{"formula": "Ti2Sn3O10", "sg": "Cmm2", "xc": "HSE06, with a core hole", "HSE06 range of O 1s core-level binding energies over all sites [eV]": 0.60}
{"formula": "Rb2CeO3", "sg": "C2/m", "xc": "HSE06, with a core hole", "HSE06 range of O 1s core-level binding energies over all sites [eV]": 0.01}
{"formula": "Ce3Th4O14", "sg": "#12", "xc": "HSE06, with a core hole", "HSE06 range of O 1s core-level binding energies over all sites [eV]": 0.05}
{"formula": "Sr2Ti3O8", "sg": "C2/m", "xc": "HSE06, with a core hole", "HSE06 range of O 1s core-level binding energies over all sites [eV]": 0.37}
{"formula": "Ti3Sn7O20", "sg": "#65", "xc": "HSE06, with a core hole", "HSE06 range of O 1s core-level binding energies over all sites [eV]": 0.44}
{"formula": "Ti9SnO20", "sg": "#12", "xc": "HSE06, with a core hole", "HSE06 range of O 1s core-level binding energies over all sites [eV]": 0.25}